According to r2SCAN, one S atom captured by the N monovacancy in trigonal Ta2N in No. 162 (energetically most favorable N site) (remark: not checked against measurements; the lowest interstitial has a host atom off its site, which may take a high barrier to reach; in the undisturbed crystal it would dissolve less, bind to vacancies more strongly and perhaps move faster) has a log₁₀(N_vac/N_host) for a trapped S fraction of 0.5 at T = 100 °C of -36.2, a log₁₀(N_vac/N_host) for a trapped S fraction of 0.5 at T = 400 °C of -20.1 and a log₁₀(N_vac/N_host) for a trapped S fraction of 0.5 at T = 800 °C of -12.7. According to PBEsol on rescaled r2SCAN geometries, one S atom captured by the Al monovacancy in cubic PtAl2 in No. 225 (remark: not checked against measurements; the lowest interstitial has a host atom off its site, which may take a high barrier to reach; in the undisturbed crystal it would dissolve less, bind to vacancies much more strongly and perhaps move faster) has a log₁₀(N_vac/N_host) for a trapped S fraction of 0.5 at T = 100 °C of -10.6, a log₁₀(N_vac/N_host) for a trapped S fraction of 0.5 at T = 400 °C of -5.7 and a log₁₀(N_vac/N_host) for a trapped S fraction of 0.5 at T = 800 °C of -3.5. At the RPBE level, S trapped at a vacancy in Co in P63/mmc (ferromagnetic) (remark: not checked against measurements) shows a log₁₀(N_vac/N_host) for a trapped S fraction of 0.5 at T = 100 °C of -48.2, a log₁₀(N_vac/N_host) for a trapped S fraction of 0.5 at T = 400 °C of -27.3 and a log₁₀(N_vac/N_host) for a trapped S fraction of 0.5 at T = 800 °C of -17.6.